First-principles data

When Ag4Al3GaSe4Te4 (C2, monoclinic) is calculated with DFT-PBEsol, the average volume per atom is 27 Å3/atom. When PbSnSb2 (P-6m2, hexagonal) is calculated with DFT (LDA), the electronic density of states near the Fermi level (within about 0.2 eV) is 0.259 states/eV per atom and the Fermi velocity averaged over the Fermi surface is 6.779 10⁵ m/s. We ran DFT-PBEsol on O on the C site in In4CN3 (Pm-3m, cubic) (1-in-4 replacement) and found that its ΔE_sub is -6.1 eV. When PdSeS (Pca21, orthorhombic) is calculated with DFT-PBE, the a-axis lattice constant is 5.763 Å, the lattice parameter b is 5.642 Å, the lattice parameter c is 8.578 Å, the density ρ is 5.179 g/cc, the mean NN distance is 2.298 Å and the shortest interatomic distance is 2.273 Å. We ran DFT (LDA) on the (100) face of ordered Zr0.5Ti0.5O2 (I-4m2, tetragonal) (3.9 Å thick film) and found that its specific surface energy is 0.8 J/m^2. We ran DFT-r2SCAN on SmScIr4 (F-43m, cubic) (remark: doubtful) and found that its electronic density of states near the Fermi level (within about 0.4 eV) is 1.634 states/eV per atom and its spin polarization around the Fermi energy is 68.08 %. We ran DFT-PBE on the (001) face of Na4IrO4 (I4/m, tetragonal) (9.5 Å thick film) (remark: doubtful) and found that its electronic density of states near the Fermi level (within about 0.2 eV) is 1.273 states/eV per atom and its maximum local spin moment is 0.275 Bohr magnetons. When a neutral Se-site vacancy (site 1 of 3) in Zn6S2Se3Te (P3m1, trigonal) (36-atom simulation cell, with respect to the elemental phases) is calculated with DFT-r2SCAN, the E_form is 4.0 eV. When a neutral Zr-on-Ti antisite in ZrTi2N3 (P-3m1, trigonal) (24 atoms/cell) is calculated with revPBE, the electronic density of states near the Fermi level (within about 0.4 eV) is 0.371 states/eV per atom. When GaScAl2O6 (P21/c, monoclinic) is calculated with DFT-r2SCAN, the me* is 0.43 m0. We ran DFT (LDA) on Cr substituting for Mo (site 2 of 2) in Mo3WS8 (Imm2) (1 in 6) and found that its calculated largest spacing between adjacent energy levels near the Fermi level is 0.528 eV and its calculated energy of the lowest unoccupied state relative to the highest occupied state is 0.528 eV. When a neutral Sc-on-In antisite (site 1 of 3) in ordered Sc0.5In0.5N (P3m1, trigonal) (36-atom simulation cell, with respect to the elemental phases) is calculated with DFT-PBEsol, the E_form is -4.2 eV.